{"compound": "orthorhombic tantalum oxide Ta₂O₅", "space_group": "Cmmm, No. 65", "method": "DFT (PBEsol)", "ΔE relative to Pmmn [meV atom⁻¹]": -0.020}